Calculated properties

- Ru2MnAl [P4/mmm]: DFT (r2SCAN) mean Bader charge (Ru) -1.37 e, mean Bader charge (Mn) 0.71 e, mean Bader charge (Al) 2.03 e
- Co2FeSe4 [C2/m, monoclinic]: DFT (r2SCAN) mean Bader charge (Co) 0.57 e, mean Bader charge (Fe) 0.96 e, mean Bader charge (Se) -0.52 e